Calculated properties

[DFT-HSE06] HfO2 (Pca21), Ti on Hf's site, in its lowest form at each charge (remark: the supercell may bias an open shell's anisotropy; not checked against measurements): slope of the formation energy with tensile biaxial strain in the (001) plane (charge -1, Fermi level at the valence band top) = 35 meV/%, slope of the formation energy with tensile strain under uniaxial stress along [100] (charge -1, Fermi level at the valence band top) = 24 meV/%